Formula & System & Theory & Remark & Result \\
\hline
initially bare wurtzite ZnO(10-10) with 1.5 O/nm² each replaced by 2 F & reaction O(surface) + 2 HF(g) → 2 F(surface) + H2O(g), 1.34 nm² surface cell & HSE06//r2SCAN+rVV10 & not checked against measurements & mean reaction energy (from zero up to this coverage) -1.60 eV; mean reaction energy (from 0.7 per nm² up to this coverage) -1.67 eV \\
clean Al(111) surface after uptake of 14.5 Br atoms/nm² & reaction Br(g) → Br(surface), 0.83 nm² surface cell & RPBE//r2SCAN+rVV10 & r2SCAN+rVV10 missed its lab check; a rebuilt layer, which a real surface needn't reach & mean reaction energy (from zero up to this coverage) -2.41 eV \\
Si0.5Ge0.5(100)-(2×1), with one H on each dimer atom, after replacing 1.6 H per nm² by Cl & reaction H(surface) + 1/2 Cl2(g) → Cl(surface) + 1/2 H2(g), 1.23 nm² cell & rev-vdW-DF2//r2SCAN+rVV10 & r2SCAN+rVV10 missed its lab check on metals; one random arrangement of the alloy & mean reaction energy (from zero up to this coverage) -1.72 eV \\
H-covered NiAl(110) at a coverage of 17.3 H atoms/nm², starting from the clean surface & reaction 1/2 H2(g) → H(surface), 0.92 nm² surface cell & RPBE//r2SCAN+rVV10 & r2SCAN+rVV10 missed its lab check & mean reaction energy (from zero up to this coverage) 0.01 eV; mean reaction energy (from 13.0 per nm² up to this coverage) 0.14 eV \\
initially bare β-Si3N4(10-10), after replacing 2 N by 3 O at 6.0 places per nm² & reaction 2 N(surface) + 3 H2O(g) → 3 O(surface) + 2 NH3(g), 1.32 nm² cell & r2SCAN+rVV10 & not checked against measurements; the slab may be too thin & mean reaction energy (from zero up to this coverage) -5.52 eV; mean reaction energy (from 4.5 per nm² up to this coverage) -2.15 eV \\
originally adsorbate-free Si(111) in the (2×2) adatom/rest-atom reconstruction, with 15.6 H nm⁻² added by adsorption & reaction H(g) → H(surface), 1.53 nm² surface cell & r2SCAN+rVV10 & this method missed its lab check on metals; a rebuilt layer, which a real surface needn't reach & mean reaction energy (from zero up to this coverage) -2.84 eV \\
initially bare Cu(110), after adsorbing 16.7 N per nm² & reaction 1/2 N2(g) → N(surface), 0.72 nm² cell & RPBE//r2SCAN+rVV10 & r2SCAN+rVV10 missed its lab check; a rebuilt layer, which a real surface needn't reach; the slab may be too thin & mean reaction energy (from zero up to this coverage) 1.33 eV; mean reaction energy (from 11.2 per nm² up to this coverage) 1.46 eV \\
fluorinated rutile SnO2(110) slab (initially 4.7 terminal F nm⁻² and 4.7 μ-F nm⁻²) with 0.8 O nm⁻² exchanged for 2 F each & reaction O(surface) + F2(g) → 2 F(surface) + 1/2 O2(g), 1.29 nm² surface cell & rev-vdW-DF2//r2SCAN+rVV10 & not checked against measurements; a rebuilt layer, which a real surface needn't reach; sensitive to the slab's thickness & mean reaction energy (from zero up to this coverage) -2.90 eV \\
Mo(110), with half a layer of O in threefold hollows (2×1), after adsorbing 3.6 Cl per nm² & reaction Cl(g) → Cl(surface), 1.12 nm² cell & RPBE//r2SCAN+rVV10 & r2SCAN+rVV10 missed its lab check; a rebuilt layer, which a real surface needn't reach & mean reaction energy (from zero up to this coverage) -3.19 eV \\
initially bare Ag(111), after adsorbing 4.6 I per nm² & reaction HI(g) → I(surface) + 1/2 H2(g), 0.86 nm² cell & RPBE//r2SCAN+rVV10 & r2SCAN+rVV10 missed its lab check & mean reaction energy (from zero up to this coverage) -0.95 eV \\
F-covered GaN(10-10) at a coverage of 12.2 F atoms/nm², starting from the clean surface & reaction F(g) → F(surface), 0.99 nm² surface cell & RPBE//r2SCAN+rVV10 & not checked against measurements; a rebuilt layer, which a real surface needn't reach & mean reaction energy (from zero up to this coverage) -3.95 eV \\
HF/hydroxylated In2O3(111) (bixbyite, 1.1 HF per nm² adsorbed on a surface with 3.4 bridging OH per nm²) & reaction HF(g) → HF(surface, split or whole), 1.78 nm² surface cell & r2SCAN+rVV10 & not checked against measurements; a rebuilt layer, which a real surface needn't reach & mean reaction energy (from zero up to this coverage) -1.63 eV; mean reaction energy (from 0.6 per nm² up to this coverage) -1.64 eV \\
structurally rearranged fluorine-bearing amorphous Al2O3 with 5.4 oxygen atoms per square nanometer each replaced by 2 F & reaction O(surface) + 2 HF(g) → 2 F(surface) + H2O(g), 1.11 nm² surface cell & rev-vdW-DF2//r2SCAN+rVV10 & not checked against measurements; a rebuilt layer, which a real surface needn't reach; one patch of a glass that a learned potential made & mean reaction energy (from zero up to this coverage) -1.30 eV; mean reaction energy (from 3.6 per nm² up to this coverage) -1.10 eV \\
hydroxylated monoclinic HfO2(001), with 7.6 bridging OH per nm², after replacing 1.9 OH per nm² by F & reaction OH(surface) + HF(g) → F(surface) + H2O(g), 1.05 nm² surface cell & r2SCAN+rVV10 & not checked against measurements & mean reaction energy (from zero up to this coverage) -0.46 eV; mean reaction energy (from 0.9 per nm² up to this coverage) -0.46 eV \\
AlN(10-10), with one NH2 on each top Al and one H on each top N, after adsorbing 2.2 HF per nm² & reaction HF(g) → HF(surface, split or whole), 0.93 nm² cell & rev-vdW-DF2//r2SCAN+rVV10 & not checked against measurements & mean reaction energy (from zero up to this coverage) -1.73 eV; mean reaction energy (from 1.1 per nm² up to this coverage) -1.73 eV \\
Cl/Ge(100), coverage 3.1 Cl nm⁻², adsorbed on the clean p(2×2) buckled-dimer reconstruction & reaction Cl(g) → Cl(surface), 1.28 nm² surface cell & RPBE//r2SCAN+rVV10 & r2SCAN+rVV10 missed its lab check on metals & mean reaction energy (from zero up to this coverage) -3.09 eV \\